Computed values

1. amorphous phase of In-Ga-Zn-O with 2:1:1 cation stoichiometry, O atom (bonded to 1 In and 2 Ga; 3.35 Å from the defect) at an O vacancy (charge +2; the missing O was bonded to 1 In, 1 Ga and 2 Zn; nearest metals Zn at 1.9 Å, Ga at 2.0 Å, In at 2.0 Å, Zn at 2.7 Å and Zn at 3.7 Å): HSE06 on r2SCAN geometries (remark: such values missed their lab check; a learned potential made the glass; includes a lasting rearrangement of the glass) quadrupole coupling C_Q of ¹⁷O 5.18 MHz
2. a-SiO2 with OH coverage of 4.1 nm⁻², S atom (in C2H5S; bonded to C, and to Si of the surface) of the adsorbed product of the step OH* + EtSH → SEt* + H2O, coverage 0.69 per nm²: r2SCAN ΔSCF on r2SCAN+rVV10 geometries (remark: its lab check passed, but had no case like this; one small patch, and a learned potential made the glass; the surface is metastable, as it has a lower form; the product may have lower forms) core-level S 2p3/2 binding energy (from the vacuum level of the adsorbate-free surface, calibrated to one measured line) 168.36 eV